DFT results

Crystal & Space group & Case & Method & Result \\
\hline
Sc₂Ge₂Te₅ & No. 164 & under uniaxial strain of +3% in the [1-100] direction & rev-vdW-DF2 & lattice constant a 4.258 Å; c lattice constant 16.91 Å; mass per unit volume 5.561 g/cm^3; mean nearest-neighbour (NN) spacing 2.922 Å; shortest center-to-vertex distance in the Te coordination polyhedron 2.847 Å; longest Te bond length in the first coordination shell 3.114 Å \\
GeInSbTe₄ & No. 119 & at the lattice parameters of GeBiSbTe₄ & DFT-PBE & mean nearest-neighbour (NN) spacing 2.988 Å; mean In-site bond distance (CN = 6) 3.048 Å \\
CoNi₃O₄ & No. 10 & under uniaxial strain of -0.75% in the [100] direction & PET-OMat-S (machine-learned potential) & volume 9.5 A^3/atom \\
tetragonal cuprous mercuric iodide & - & under biaxial strain of -1.2% in the (100) plane & DFT (LDA) & direction-averaged hole mass m_h (harmonic mean) 0.372 m₀; strain energy per atom 0.712 meV/atom; mean biaxial stress (tension positive) -0.337 GPa \\